Calculated properties

At the HSE level, a (10-10) film of Be₂Re (≈11 Å thick, Be → Ga substitution at the outermost Be sites) shows a computed bandgap of 0.00 eV.
At the r²SCAN level, a K₄Sb₂Zn(11-20) slab (R-3m) (11.9 Å thick) shows a CBM depth below vacuum of 2.03 eV.
At the HSE level, substitutional vanadium on the Ti site (5-fold site) in O₈SiTi₃ (Cm) (1/9 substitution) shows a substitution energy E_sub of 1.66 eV.
At the r²SCAN level, an AgCl₆K₂V(10-10) slab (P-3m1) (5.9 Å thick) (remark: doubtful: the reference from which the result counts may be unsound) shows a surface formation energy of 0.07 J/m^2.